First-principles data

formula, case, theory, remark, result
Si dangling bond (backed by three O) with added NH2 near the interface of nitrided SiO2 on Si(001), 5.9 Å into the amorphous SiO2 from interface 1, r2SCAN, one site in one model; this method missed its lab check, "N–H interatomic distance, q = 0 0.999 angstrom; harmonic ν(N-H) at charge state 0 3706 cm^-1; anharmonic N–H stretching frequency, charge state 0 3567 cm^-1; harmonic N-D stretching-mode wavenumber in the 0 charge state 2708 cm^-1; N-D stretch frequency including anharmonicity, defect charge 0 2633 cm^-1"
Sn-doped 2H-MoSe2 (P63/mmc) with 4.17% of Mo sites substituted (6.7×10²⁰ cm⁻³), "bulk layered crystal, periodic array of neutral dopants, at the undoped r2SCAN+rVV10 lattice, no spin-orbit coupling", TASK on r2SCAN+rVV10 geometries, not checked against measurements; one dopant per cell can't show mixed charge states, host-band free-carrier density normalised to the dopant density 0.00